MgSiO<sub>3</sub> (R32, No. 155)
functional: GW (G0W0@r2SCAN)
calculated lowest direct band-gap energy E<sub>dir</sub>: 8.529 eV
experiment: MgSiO3 (enstatite, Pbca): band gap 8.8 eV (300 K, normal-incidence specular reflectance)

AuTi<sub>4</sub>AsC<sub>2</sub> (P-6m2, No. 187)
functional: GGA-PBEsol
mean atomic volume: 13.2 Å^3/atom

Zn<sub>5</sub>Rb (P6/mmm, No. 191)
functional: PET-MAD-S 1.6 (machine-learned potential)
remark: without LO-TO splitting
highest phonon wavenumber at q = 0 (without LO–TO splitting): 194 cm^-1

ordered Cd<sub>0.5</sub>Zn<sub>0.5</sub>Au (P4/mmm, No. 123)
functional: GGA-PBEsol
in-plane ρλ product: 8.750 10⁻¹⁶ Ω m²
c-axis resistivity scaling figure of merit (ρ<sub>0λ</sub>): 9.032 10⁻¹⁶ Ω m²

GaAuS<sub>2</sub> (I-42d, No. 122)
functional: r2SCAN+D4
electron effective mass: 0.09 m0

SrGe2Cl6 (C2/m)
functional: rVV10
electron effective mass: 0.60 m0

CuZn2GaS4 (I-42m)
functional: GGA-PBEsol
calculated lowest direct band-gap energy E<sub>dir</sub>: 1.282 eV

IrRuSc<sub>2</sub> (P4/mmm, No. 123)
functional: r²SCAN
mean density of states in a window of roughly ±0.2 eV centred on E<sub>F</sub>: 0.384 states/eV per atom
average v<sub>F</sub>: 6.921 10⁵ m/s
VRH shear modulus G: 75.75 GPa
modulus of elasticity (Hill average): 197.4 GPa
elastic tensor component C<sub>11</sub>: 284.1 GPa
elastic tensor component C<sub>12</sub>: 109.4 GPa

ordered In<sub>1.5</sub>Ga<sub>0.5</sub>S<sub>1.5</sub>Se<sub>1.5</sub> (R3, No. 146), (0001) plane strained biaxially by -3%
functional: GGA-PBEsol
mean atomic volume: 21.9 Å^3/atom

Ga<sub>2</sub>Ag<sub>2</sub>LaSr (P-3m1, No. 164)
functional: HSE
remark: doubtful: it relaxed to a cell whose proportions differ from the given one's by over 8%
formation energy from the elements: -0.43 eV per atom

PbBaCl<sub>4</sub> (P4/mmm, No. 123)
functional: r²SCAN
remark: without LO-TO splitting
highest phonon wavenumber at q = 0 (without LO–TO splitting): 202 cm^-1

ZnMg<sub>2</sub>P<sub>2</sub> (P3m1, No. 156)
functional: PET-MAD-S 1.6 (machine-learned potential)
isotropic average of the lattice thermal conductivity tensor at 300 K: 2.270 W/m-K
κ<sub>ph</sub>(300 K) perpendicular to the c axis: 2.592 W/m-K
phonon thermal conductivity along the c-axis at 300 K: 1.625 W/m-K
mean κ<sub>lat</sub> of the monoisotopic crystal at T = 300 K: 2.299 W/m-K

CuMgBa (P4/nmm, No. 129)
functional: GGA-PBEsol
remark: doubtful
c-axis electron-phonon resistivity at 300 K: 48.52 μΩ-cm

KAlSbH (R3m)
functional: GGA-PBEsol
lowest optical phonon frequency at Γ (imaginary shown as negative): 85.09 cm^-1
orientationally averaged electronic relative permittivity ε<sub>r</sub>,∞: 7.051
n<sub>∞</sub> (orientational average): 2.655

Ti<sub>2</sub>ZrS<sub>3</sub>Se<sub>3</sub> (P3m1, No. 156)
functional: DFT-LDA
mean density of states in a window of roughly ±0.2 eV centred on E<sub>F</sub>: 0.254 states/eV per atom

MgIn2Se4 (I-42m)
functional: WC
mean atomic volume: 27.6 Å^3/atom

Mg5CdS2Se4 (P1)
functional: MACE-MPA-0 (machine-learned potential)
VRH shear modulus G: 17.23 GPa
modulus of elasticity (Hill average): 46.26 GPa
ν (Hill average): 0.342
longitudinal wave velocity of the polycrystalline aggregate: 4.718 km/s
polycrystalline transverse sound velocity: 2.310 km/s
Debye temperature (elastic): 259.7 K

AlGaScN<sub>3</sub> (Imm2, No. 44), uniaxially strained by -0.75% along [010]
functional: HSE
calculated energy band gap: 2.96 eV

NiTaTi<sub>2</sub> (P4/mmm, No. 123)
functional: r²SCAN
lowest optical phonon frequency at Γ (imaginary shown as negative): 89.80 cm^-1

SrPt2SiAl (I-4m2)
functional: LAK
mean atomic volume: 19.9 Å^3/atom

CdYLa<sub>2</sub> (P4/mmm, No. 123)
functional: r2SCAN+SOC
mean atomic volume: 31.4 Å^3/atom

Al<sub>2</sub>AgCuC<sub>2</sub>O<sub>2</sub>Cl<sub>8</sub> (P1, No. 1)
functional: DFT-LDA
remark: doubtful
electron effective mass: 3.57 m0

Pb4CGe3 (P-4m2), +3% biaxial strain in the (001) plane, other dimensions held
functional: HSEsol
calculated energy band gap: 0.00 eV

Mo<sub>2</sub>ZrS<sub>8</sub> (C2/m, No. 12)
functional: HSE06+D3(BJ)
calculated energy band gap: 0.00 eV

ordered Zr<sub>3</sub>In<sub>0.5</sub>Al<sub>0.5</sub> (Pm-3, No. 200)
functional: SevenNet-l3i5 (machine-learned potential)
remark: without LO-TO splitting
highest phonon wavenumber at q = 0 (without LO–TO splitting): 210 cm^-1

ordered Hg<sub>0.25</sub>Zn<sub>0.75</sub>Se<sub>0.25</sub>Te<sub>0.25</sub>S<sub>0.5</sub> (Pmm2, No. 25)
functional: HSE
mean separation ⟨d⟩ between sulfur and its 4 closest neighbors: 2.437 Å

AlGa<sub>2</sub>BP<sub>4</sub> (Amm2, No. 38), uniaxially strained by -1.5% along [010]
functional: r2SCAN+D4
lowest optical phonon frequency at Γ (imaginary shown as negative): 87.35 cm^-1

Al<sub>2</sub>CS (P-4m2, No. 115)
functional: GGA-PBEsol
bulk modulus: 118 GPa

orthorhombic MgSiN2 (Pna21)
functional: r²SCAN
mean atomic volume: 10.6 Å^3/atom

PtAl<sub>3</sub>La<sub>4</sub>Ge<sub>4</sub> (C2, No. 5)
functional: PET-OMAD-S (machine-learned potential)
bulk modulus: 78 GPa

SnHf<sub>2</sub>Se<sub>5</sub>Te (Cm, No. 8)
functional: GGA-PBEsol
mean density of states in a window of roughly ±0.4 eV centred on E<sub>F</sub>: 0.209 states/eV per atom

karelianite (V<sub>2</sub>O<sub>3</sub>), (10-10) biaxial strain, ε<sub>∥</sub> = -3%, ε<sub>⊥</sub> = 0
functional: MGGAC
mean density of states in a window of roughly ±0.2 eV centred on E<sub>F</sub>: 0.467 states/eV per atom
spin polarization near E<sub>F</sub>: 33.55 %
maximum site-projected spin moment: 1.252 μB
experiment: unstrained V2O3 (R-3c): ordered moment 1.2 μB (for V)